First-principles data

Formula	Space group	Case	Theory	C_Q(⁶⁹Ga) [MHz]	Quadrupole asymmetry parameter	Spin density integrated over the atom's Voronoi cell [electrons]	Local s-channel spin population (PAW-sphere projection) [electrons]	Atomic p spin population ρ_p (PAW sphere) [electrons]
wurtzite GaN	P63mc	Mn on Ga's site next to interstitial Li, charge +1, spin 2, about C1 symmetry, nucleus: Ga with 4 N at 1.93 to 1.99 Å, 3.06 Å from the atom with the most spin	HSE06	13.6	0.27	0.007	0.003	0.004